Calculated properties

Within PBEsol, Ti2ReS2Se4 (No. 156) is found to have a N(E) within ~0.2 eV of E_F of 0.382 states/eV per atom.
Al3ZnNb2 (No. 166) was studied in PBEsol, where its N(E) within ~0.2 eV of E_F equals 0.288 states/eV per atom, its arithmetic mean of the Voigt and Reuss shear moduli equals 111.5 GPa, its aggregate Young's modulus Y (VRH) equals 269.1 GPa, its elastic stiffness constant C11 equals 295.9 GPa, its elastic stiffness constant C12 equals 77.77 GPa and its elastic stiffness constant C13 equals 76.33 GPa.
Cu2NiRh3 (No. 99) was studied in PBEsol+SOC, where its N(E) within ~0.2 eV of E_F equals 1.293 states/eV per atom.
Within HSE06, InNbTaC (No. 164) is found to have a N(E) within ~0.2 eV of E_F of 0.336 states/eV per atom, an arithmetic mean of the Voigt and Reuss shear moduli of 116.0 GPa, an aggregate Young's modulus Y (VRH) of 287.6 GPa, an elastic stiffness constant C11 of 333.1 GPa, an elastic stiffness constant C12 of 84.63 GPa and an elastic stiffness constant C13 of 128.8 GPa.
Cu3Au-type SnPt3 (-2% uniaxial strain parallel to [111]) was studied in AM05, where its N(E) within ~0.2 eV of E_F equals 0.308 states/eV per atom, its avg. Fermi velocity v_F equals 3.069 10⁵ m/s, its total energy per atom referenced to zero strain equals 4.464 meV per atom and its applied uniaxial stress (σ > 0 for tension) equals -4.556 GPa.
Within LDA, In2CuAg2Ni (No. 156) ((0001) biaxial strain, ε = -4.5%) is found to have a N(E) within ~0.2 eV of E_F of 0.315 states/eV per atom.
Within r²SCAN+rVV10, Ni2PdWGe2 (No. 99) is found to have a N(E) within ~0.2 eV of E_F of 0.741 states/eV per atom.
Within r2SCAN, Pd5Pt4 (No. 139) (P = 4 GPa) is found to have a N(E) within ~0.2 eV of E_F of 1.313 states/eV per atom.
SbGa3N2P2 (No. 156) was studied in PBEsol+D3(BJ), where its N(E) within ~0.2 eV of E_F equals 0.210 states/eV per atom.
Pd5Re (No. 65) ((001) biaxial strain, ε = -2.4%) was studied in r²SCAN+SOC, where its N(E) within ~0.2 eV of E_F equals 0.903 states/eV per atom, its total energy per atom referenced to zero strain equals 16.48 meV per atom and its avg. in-plane stress (+ = tension) equals -7.619 GPa.
A sheet of NbMoS4 was studied in GFN1-xTB (tight binding), where its N(E) within ~0.2 eV of E_F equals 1.018 states/eV per atom.
Within LDA, Ca2LaPt2PdGe3 (Amm2) (on the lattice of Ca2LaPt2PdSn3) is found to have a N(E) within ~0.2 eV of E_F of 0.554 states/eV per atom.